First-principles data

Measurements on HfSeS (CdI2 type, P-3m1) find an electronic permittivity of 9.8 (in the basal plane, 298 K, infrared reflectance). At the r2SCAN+rVV10 shifted to the HSE06 gap level, monoclinic HfSeS [P21/m] shows a static refractive index n(0) of 2.94, an optical permittivity ε_opt of 8.64, a RI at 589 nm of 3.56, an optical birefringence (λ → ∞) of 0.453, a Δn at 589 nm of 0.769 and a threshold energy for direct absorption of 1 per micrometer of 2.33 eV.
At the r2SCAN level, tetragonal BaCa2Ti2H14 [I4/mmm] shows a shear modulus μ of 40.7 GPa, an E-modulus of 99.3 GPa, a Poisson's ratio of 0.22, a calculated density of 2.96 g/cm3, a bulk modulus of elasticity of 58.3 GPa and a universal anisotropy index A^U of 0.11.